First-principles data

HSE predicts that the (11-20) surface of Hg2ZnSTe2 (P3m1) (6.5 Å film) has an ionization energy of 5.77 eV.
r²SCAN predicts that BaWN<sub>3</sub>(010) surface (C2/m) (7.7 Å slab) has an ionization energy of 2.92 eV.
r2SCAN+D3(BJ)-ATM predicts that RhBiSe(001) surface (P2<sub>1</sub>3) (12.6 Å slab) has an ionization energy of 4.68 eV.
r2SCAN+SOC predicts that Pt<sub>2</sub>AgTe<sub>3</sub>(0001) surface (P-3m1) (5.2 Å slab) has an ionization energy of 4.68 eV.
HSE gives KNaGdTaO<sub>5</sub>(100) surface (P4/nmm) (8.5 Å slab) an ionization energy of 4.97 eV.
GGA-PBEsol gives MgZn<sub>2</sub>SSe<sub>2</sub>(100) surface (I-4m2) (7.9 Å slab) an ionization energy of 5.97 eV.
GGA-PBEsol predicts that a 2D sheet of Hf<sub>4</sub>TiSSe<sub>9</sub> has an ionization energy of 5.42 eV.
TM predicts that the (010) surface of LuYO4 (Cm) (7.3 Å film) has an ionization energy of 4.12 eV.
SCAN predicts that the (11-20) surface of MgPbSSe (P-6m2) (6.0 Å film) has an ionization energy of 5.12 eV.
GGA-PBEsol gives a 2D sheet of bismuth tellurochloride (P6<sub>3</sub>mc) (2L) (remark: doubtful) an ionization energy of 5.12 eV.
HSE predicts that BeZn<sub>4</sub>S<sub>3</sub>Te<sub>2</sub>(11-20) surface (R3m) (5.9 Å slab) has an ionization energy of 5.99 eV.
GGA-PBEsol predicts that Cs<sub>2</sub>SnHg<sub>2</sub>Te<sub>4</sub>(010) surface (C2/m) (7.0 Å slab) has an ionization energy of 3.76 eV.
HSE gives thulium vanadate(100) surface (I4<sub>1</sub>/amd) (7.1 Å slab) an ionization energy of 8.49 eV.
HSEsol+SOC gives In<sub>2</sub>BiTe(001) surface (Cmcm) (12.3 Å slab) (remark: doubtful: this k-mesh is coarse for a metal) an ionization energy of 4.19 eV.
r2SCAN+rVV10 predicts that a 2D sheet of CoC<sub>4</sub>N<sub>2</sub>H<sub>8</sub>O<sub>4</sub> (C2/m) (1 monolayer) has an ionization energy of 4.81 eV.
optB88-vdW predicts that rubidium hexafluorosilicate(110) surface (Fm-3m) (8.9 Å slab) has an ionization energy of 8.13 eV.
SCAN+rVV10 predicts that a 2D sheet of zinc tetracyanoborate (P-3m1) (2L) has an ionization energy of 10.11 eV.
HSE predicts that Pb<sub>2</sub>SnS<sub>3</sub>(001) surface (Immm) (12.4 Å slab) has an ionization energy of 4.22 eV.
N12-SX gives KLi<sub>2</sub>F<sub>3</sub>(100) surface (I4/mmm) (7.5 Å slab) an ionization energy of 8.55 eV.
HSE predicts that Sr<sub>2</sub>MgS<sub>3</sub>(10-10) surface (P-3m1) (3.5 Å slab) has an ionization energy of 4.15 eV.
GGA-PBEsol gives RbIn<sub>4</sub>I<sub>5</sub>(110) surface (I4/m) (7.7 Å slab) an ionization energy of 5.11 eV.
HSE12 gives Fr<sub>2</sub>Te<sub>3</sub>(110) surface (Cmc2<sub>1</sub>) (20.8 Å slab) an ionization energy of 4.53 eV.
GGA-PBEsol predicts that the (100) surface of MgCdSSe (Pmn21) (6.2 Å film) has an ionization energy of 5.99 eV.
LDA predicts that a sheet of HfSeHBr (R3m) (2 layers) (remark: doubtful) has an ionization energy of 6.29 eV.